DFT results

[r2SCAN] Cd4Zn2SeS3Te2 (space group C2, no. 5), -4.5% biaxial strain in the (001) plane: volume per atom = 26 Å³/atom
[WC] ordered Mg0.5Zn0.5Te (space group P-4m2, no. 115) (remark: doubtful: it includes the strain energy of another functional's geometry): formation energy from the elements = -0.6 eV atom⁻¹
[HSE06] Al3GaSb2Bi2 (space group Fmm2, no. 42), -2% uniaxial strain along [010]: calculated lowest direct bandgap = 0.711 eV, strain energy = 3.113 meV atom⁻¹, σ_uniaxial (tensile > 0) = -1.645 GPa
[PET-OMat-S (machine-learned potential)] YMoN3 (space group Ama2, no. 40): formation energy from the elements = -1.0 eV atom⁻¹